Simulation summary

When the In0.1875Al0.8125As0.0625P0.9375/In0.5625Al0.375Ga0.0625P heterojunction on a (001) In0.1875Al0.8125As0.0625P0.9375 substrate is calculated with HSE06+SOC, the CBO (In0.5625Al0.375Ga0.0625P relative to In0.1875Al0.8125As0.0625P0.9375) is 0.204 eV, the VBO (In0.1875Al0.8125As0.0625P0.9375 relative to In0.5625Al0.375Ga0.0625P) is -0.293 eV, the computed band gap Eg of In0.1875Al0.8125As0.0625P0.9375 is 2.16 eV and the computed band gap Eg of In0.5625Al0.375Ga0.0625P is 2.07 eV. When cubic CaF2(110) on cubic AlP(110) is calculated with r²SCAN+rVV10, the W_sep is 1.26 J m⁻², the shortest nearest-neighbour distance across the interface is 1.82 Å and the interface dipole is -3.14 eV. When trigonal Ag2BaS2(10-11) on α-Mg3Sb2(01-11), coincidence cell 2 is calculated with r²SCAN+rVV10 with HSE06 band edges, the VBO (Ag2BaS2 relative to Mg3Sb2) is -1.20 eV and the CBO (Ag2BaS2 relative to Mg3Sb2) is 0.264 eV. We ran r²SCAN+rVV10 with HSE06 band edges on rhombohedral NaInS2(10-14) on cubic BAs(110) and found that its VBO (NaInS2 relative to BAs) is -1.63 eV and its CBO (NaInS2 relative to BAs) is -0.580 eV. We ran r²SCAN+rVV10 on L21 Co2FeSi(100) on hexagonal Ru(10-10) and found that its W_sep is 5.33 J m⁻², its shortest nearest-neighbour distance across the interface is 2.45 Å and its contact potential difference is -0.582 eV. When trigonal BaMg2Sb2(0001) on cubic BaSnO3(110), coincidence cell 2 is calculated with r²SCAN+rVV10 with HSE06 band edges, the VBO (BaMg2Sb2 relative to BaSnO3) is 3.05 eV and the CBO (BaMg2Sb2 relative to BaSnO3) is 1.63 eV. When cubic LaN(100) on hexagonal Si3N4(10-10) is calculated with r²SCAN+rVV10 with HSE06 band edges, the VBO (LaN relative to Si3N4) is 1.05 eV and the CBO (LaN relative to Si3N4) is -4.09 eV. When B2 YAg(110) on α-W(110), coincidence cell 3 is calculated with r²SCAN+rVV10, the W_sep is 3.20 J m⁻², the shortest nearest-neighbour distance across the interface is 2.75 Å and the contact potential difference is -1.58 eV. When fcc Ni(100) on tetragonal SrTiN2(001) is calculated with r²SCAN+rVV10 (remark: this method failed a lab check: work of separation), the W_sep is 1.36 J m⁻². We ran r²SCAN+rVV10 with HSE06 band edges on a bilayer with PtTeSe on top of PtS2 and found that its CBO (PtTeSe relative to PtS2) is -0.243 eV. We ran r²SCAN+rVV10 on cubic BaSnO3(110) on cubic CdS(110) and found that its W_sep is 1.32 J m⁻², its shortest nearest-neighbour distance across the interface is 2.45 Å and its interface dipole is -0.577 eV. We ran HSE06 with r²SCAN's spin-orbit shift on a bilayer with SnSb2Te4 on top of PtTe2 and found that its computed band gap Eg of PtTe2 is 0.646 eV and its computed band gap Eg of SnSb2Te4 is 0.585 eV. When CsCl-type SmRh(100) on cubic TiN(100) is calculated with r²SCAN+rVV10, the W_sep is 2.81 J m⁻², the shortest nearest-neighbour distance across the interface is 2.10 Å and the contact potential difference is 1.56 eV. We ran r²SCAN+rVV10 with HSE06 band edges on I-42d CdSnAs2(110) on I-42d CuInTe2(110) and found that its VBO (CdSnAs2 relative to CuInTe2) is -0.0843 eV and its CBO (CdSnAs2 relative to CuInTe2) is -0.724 eV. When NaCl-type LaBi(100)/monoclinic HgCdO2(100) is calculated with r²SCAN+rVV10 with HSE06 band edges (remark: this method failed a lab check: a barrier's change between two metals on one substrate), the electron barrier height is 0.212 eV and the hole barrier height is 1.64 eV. We ran r²SCAN+rVV10 on P63/mmc Mg(10-11) on P42/mnm TiO2(100) and found that its shortest nearest-neighbour distance across the interface is 1.96 Å and its interface dipole is -1.61 eV.